DFT results

4H-SiC, molybdenum at the silicon position, 4H polytype, charge 0, spin 1, on the quasi-cubic site of Si, about C3v symmetry, nucleus: C with 3 Si at 1.86 to 1.87 Å and 1 Mo at 2.02 Å, 2.02 Å from the atom with the most spin, mean of 3 alike | r2SCAN on HSE06 geometries (remark: in a test radical the isotropic part was over 25% off the all-electron value) | ¹³C isotropic hyperfine parameter a$_{iso}$: -8.82 MHz | b(¹³C) (where A∥ = a + 2b): 0.57 MHz